Formula  Space group  Functional  Result
Pt2B(110) surface  Pnnm, orthorhombic  r2SCAN meta-GGA  E_surf 1.6 J m⁻²
Mo3Ta4TiTe  P4/nmm, tetragonal  rev-vdW-DF2  theoretical electronic band gap 0.0 eV
ZnAg2GeS4  Pc, monoclinic  r2SCAN meta-GGA  hydrogenic donor binding energy 34.2 meV; donor Bohr radius 23.4 Å; ε_static (point-charge screening) 9.0
Zr2LiN3  C2/m, monoclinic  r2SCAN meta-GGA  cell volume per atom 12 A^3/atom
GaIn6GdSe20  P2, monoclinic  r²SCAN+rVV10  maximum local moment m_max 6.98 Bohr magnetons; volume magnetization μ_0M 0.00 T; E(lowest non-FM order) − E(FM) -1 meV per magnetic atom
GeH6C2P2O6  P63, hexagonal  HSE06 hybrid DFT  theoretical min. direct gap 6.82 eV
Sc11Te16  P2/m  r²SCAN+rVV10  volumetric mass density 5.31 g cm⁻³; signed distance to the hull of all other phases (positive above) 2 meV/atom; E_coh 4.64 eV atom⁻¹; density of states at the Fermi level 0.24 per eV per atom
Ge11Si5O32  Cmmm  r2SCAN meta-GGA  enthalpy of formation -2.1 eV atom⁻¹